crystal	space group	functional	result
monoclinic ScZr4Ti	C2/c	DFT-r2SCAN	cell volume per atom 23 Å3/atom
monoclinic TlAg2CrCl8	P2/m	r2SCAN+U+rVV10	magnetic moment 0.0 μB per atom
BaBePH	P3m1	r2SCAN + spin-orbit coupling	energy separation of the spin-split valence bands 18 meV; conduction-electron spin splitting 3 meV; conduction band spin splitting parameter αc 0.09 eV Å
monoclinic Y3Pd4In2	C2/m	DFT-r2SCAN	unscreened free-electron (Drude) plasma energy 3.70 eV; lowest bare plasma energy over all polarisations 2.75 eV; lowest-energy plasmon 11.88 eV; plasmonic quality factor −ε1/ε2 at 633 nm 0.41; total solar absorptance of an opaque surface 40 %; light transmittance τv of a 10 nm layer 41 %
orthorhombic La6Si2Sb	Immm	DFT-r2SCAN	Si–Si nearest-neighbor distance 2.41 angstrom; minimum lanthanum–silicon bond distance d_min 3.09 angstrom; minimum lanthanum–antimony bond distance d_min 3.36 angstrom
orthorhombic LaH2At	Pmmn	DFT-r2SCAN	r2SCAN band gap without spin-orbit coupling 2.50 eV
CuSbSe	Pmn21	DFT-r2SCAN	heat of formation -0.1 eV atom⁻¹
orthorhombic RaMgS2	Pmmn	r2SCAN+rVV10	b-axis hole effective mass 0.60 m_e; a-axis hole effective mass 1.1 m_e; mh* (∥ c) 1.5 m_e